With rVV10, we obtain for a sheet of NpSe$_{3}$ in P2$_{1}$/m (2 layers) a nearest-neighbor distance averaged over all atoms of 2.658 angstrom, a geometric thickness (center to center of the outermost atoms) of 15.77 angstrom and an average interlayer distance d of 9.406 angstrom. With r2SCAN meta-GGA, we obtain for the (11-20) facet of Zr$_{3}$TiAs$_{4}$ in P3m1 (5.6 Å film) a nearest-neighbor distance averaged over all atoms of 2.550 angstrom, a slab thickness d between the centres of the outermost atoms of 4.207 angstrom and a shortest interatomic distance of 2.430 angstrom. With r2SCAN meta-GGA, we obtain for the (10-10) facet of CaY$_{2}$Ag$_{6}$ in P6/mmm (14.0 Å film) a nearest-neighbor distance averaged over all atoms of 2.876 angstrom, a slab thickness d between the centres of the outermost atoms of 12.00 angstrom and a shortest interatomic distance of 2.707 angstrom. With r2SCAN meta-GGA, we obtain for the (001) surface of YScPd in Pnma (8.3 Å film) a nearest-neighbor distance averaged over all atoms of 2.677 angstrom, a slab thickness d between the centres of the outermost atoms of 7.082 angstrom and a shortest interatomic distance of 2.596 angstrom. With DFT (PBEsol), we obtain for a (010) film of La$_{6}$AgIn$_{5}$ (about 8 Å thick ({110} on the underlying cubic axes), with Sn for the outermost In) a nearest-neighbor distance averaged over all atoms of 3.316 angstrom, a geometric thickness (center to center of the outermost atoms) of 5.665 angstrom and a nearest-neighbour distance from a substitution site to the rest of the slab of 3.304 angstrom. Calculations on the (100) surface of AgCu2Al2 in P4/mbm (7.1 Å film) with r2SCAN meta-GGA yield a nearest-neighbor distance averaged over all atoms of 2.552 angstrom, a slab thickness d between the centres of the outermost atoms of 6.016 angstrom and a shortest interatomic distance of 2.485 angstrom. With r2SCAN meta-GGA, we obtain for the (001) surface of SrIrO4 in C2/c (7.6 Å film) a nearest-neighbor distance averaged over all atoms of 1.946 angstrom, a slab thickness d between the centres of the outermost atoms of 7.360 angstrom and a shortest interatomic distance of 1.757 angstrom. With r2SCAN+D3(BJ), we obtain for a sheet of ZrSn4S2Se8 in Cm (1 layer) a nearest-neighbor distance averaged over all atoms of 2.656 angstrom, a geometric thickness (center to center of the outermost atoms) of 3.509 angstrom, a length of lattice vector a of 3.790 angstrom and a lattice parameter b of 32.79 angstrom. With HSE06 hybrid DFT, we obtain for the (010) surface of La4N2O3 in C2/m (3.7 Å film) a nearest-neighbor distance averaged over all atoms of 2.181 angstrom, a slab thickness d between the centres of the outermost atoms of 1.707 angstrom and a shortest interatomic distance of 2.163 angstrom. With DFT (PBEsol), we obtain for a (111) film of Pt (about 9 Å thick, with Pd for the outermost Pt) a nearest-neighbor distance averaged over all atoms of 2.750 angstrom, a geometric thickness (center to center of the outermost atoms) of 6.732 angstrom and a nearest-neighbour distance from a substitution site to the rest of the slab of 2.750 angstrom. Calculations on the (101) surface of CrIr in P4/mmm (6.4 Å film) with DFT (PBEsol) (remark: doubtful) yield a nearest-neighbor distance averaged over all atoms of 2.551 angstrom, a slab thickness d between the centres of the outermost atoms of 4.163 angstrom and a shortest interatomic distance of 2.547 angstrom. With r2SCAN meta-GGA, we obtain for the (010) facet of ZrNb$_{2}$C$_{3}$ in Immm (9.0 Å film) a nearest-neighbor distance averaged over all atoms of 2.179 angstrom, a slab thickness d between the centres of the outermost atoms of 6.840 angstrom and a shortest interatomic distance of 2.059 angstrom. With r2SCAN meta-GGA, we obtain for the (110) facet of BaLa$_{3}$ in P4/mmm (7.9 Å film) a nearest-neighbor distance averaged over all atoms of 3.587 angstrom, a slab thickness d between the centres of the outermost atoms of 6.620 angstrom and a shortest interatomic distance of 3.372 angstrom. With DFT (PBEsol), we obtain for a (11-20) film of Y$_{2}$CF$_{2}$ (about 7 Å thick (on the ordered crystal's own axes), with Sc for the outermost Y) a nearest-neighbor distance averaged over all atoms of 2.155 angstrom, a geometric thickness (center to center of the outermost atoms) of 5.601 angstrom and a nearest-neighbour distance from a substitution site to the rest of the slab of 2.119 angstrom. With HSE06 hybrid DFT, we obtain for the (100) facet of Na$_{2}$CrO$_{4}$ in I-42m (8.3 Å film) a nearest-neighbor distance averaged over all atoms of 1.800 angstrom, a slab thickness d between the centres of the outermost atoms of 7.374 angstrom and a shortest interatomic distance of 1.608 angstrom. With r2SCAN meta-GGA, we obtain for the (110) surface of CrMnAl2 in P4mm (8.2 Å film) a nearest-neighbor distance averaged over all atoms of 2.381 angstrom, a slab thickness d between the centres of the outermost atoms of 6.627 angstrom and a shortest interatomic distance of 2.218 angstrom. Calculations on the (110) surface of CaMgAu2 in P4/mmm (4.8 Å film) with r2SCAN meta-GGA yield a nearest-neighbor distance averaged over all atoms of 2.819 angstrom, a slab thickness d between the centres of the outermost atoms of 2.749 angstrom and a shortest interatomic distance of 2.743 angstrom. Calculations on a sheet of Li$_{2}$HfCl$_{6}$ in R-3 (1 layer) with HSE06+D3 yield a nearest-neighbor distance averaged over all atoms of 2.472 angstrom, a geometric thickness (center to center of the outermost atoms) of 2.774 angstrom and a length of lattice vector a of 6.324 angstrom. Calculations on the (100) facet of Ca$_{4}$PbTe$_{5}$ in I4/mmm (9.0 Å film) with r2SCAN meta-GGA yield a nearest-neighbor distance averaged over all atoms of 3.070 angstrom, a slab thickness d between the centres of the outermost atoms of 7.287 angstrom and a shortest interatomic distance of 3.031 angstrom. Calculations on the (010) surface of CoGa2 in Fddd (4.3 Å film) with r2SCAN meta-GGA yield a nearest-neighbor distance averaged over all atoms of 2.326 angstrom, a slab thickness d between the centres of the outermost atoms of 3.516 angstrom and a shortest interatomic distance of 2.271 angstrom. Calculations on the (11-20) facet of LiRuO$_{3}$ in R-3c (7.6 Å film) with r2SCAN meta-GGA yield a nearest-neighbor distance averaged over all atoms of 1.838 angstrom, a slab thickness d between the centres of the outermost atoms of 7.493 angstrom and a shortest interatomic distance of 1.713 angstrom. Calculations on the (100) facet of Cd$_{5}$S$_{2}$Te$_{3}$ in Imm2 (6.6 Å film) with HSE06 hybrid DFT yield a nearest-neighbor distance averaged over all atoms of 2.617 angstrom, a slab thickness d between the centres of the outermost atoms of 5.125 angstrom and a shortest interatomic distance of 2.478 angstrom. With DFT (PBEsol), we obtain for the (001) facet of Li$_{2}$TeS$_{3}$ in P2$_{1}$/c (7.7 Å film) a nearest-neighbor distance averaged over all atoms of 2.407 angstrom, a slab thickness d between the centres of the outermost atoms of 5.919 angstrom and a shortest interatomic distance of 2.337 angstrom. With r2SCAN meta-GGA, we obtain for the (101) facet of scheelite-type CaWO$_{4}$ (14.2 Å film) a nearest-neighbor distance averaged over all atoms of 1.892 angstrom, a slab thickness d between the centres of the outermost atoms of 13.38 angstrom and a shortest interatomic distance of 1.774 angstrom.